optB86b-vdW gives PbCa2I6 (space group R-3m, No. 166) a density of 4.76 g/cm³ and an energy above competing phases of 1 meV/atom.
DFT-r2SCAN gives HfIrGe (space group Pnma) a formation energy of -0.90 eV per atom.
r2SCAN+U gives Co2CaO4 (space group P2_1/m, No. 11) a magnetic moment of 0.00 μB per atom.
PBEsol, at 300 K with vibrations predicts that TlEr3 (space group Pm-3m, No. 221) has a volume at 300 K with vibrations by PBEsol of 26.54 Å³ per atom.
DFT-PBE gives Hf2SbN2 (space group I4/mmm) a formation energy of -1.14 eV per atom.
r2SCAN+D4 gives La2GeI2 (space group R-3m, No. 166) a density of 5.26 g/cm³ and an energy above competing phases of -20 meV/atom.
DFT-r2SCAN gives CoRbCsH5 (space group P2_1/m, No. 11) a magnetic moment of 0.00 μB per atom.
DFT-PBE predicts that GaZn2Li (space group Fm-3m, No. 225) has a magnetic moment of 0.00 μB per atom.